DFT results

Task: estimate the DFT-HSE06 result for W on Ga's site with added H near the interface of amorphous Al2O3 on β-Ga2O3(-201) (7.0 Å into the β-Ga2O3 from interface 1) (remark: one site in one model; the passivant doesn't stay bonded at the defect; its depth differs with its charge; this method missed its lab check).
Answer: isotropic 183W hyperfine splitting constant of the atom bearing the most spin density, in the +2 charge state -146.2 MHz